Computed values

Calculations on a self-trapped electron in CsAsSe2 (Pbca) with r2SCAN+rVV10 yield a trapping energy of 0.20 eV, a level below conduction band of 1.02 eV, a distortion energy of 0.82 eV and a hopping barrier of 0.20 eV.